[DFT (r2SCAN)] Ra2BiScO6 [Fm-3m]: ΔH_f = -2.6 eV atom⁻¹
[r2SCAN+U] Li2Mn3SbO8 [P-1]: ΔH_f = -2.0 eV atom⁻¹
[DFT (r2SCAN)] MnNiZn6 [P4/mmm]: ΔH_f = -0.1 eV atom⁻¹
[r2SCAN+rVV10] Sr8Bi5As [I-4]: ΔH_f = -1.1 eV atom⁻¹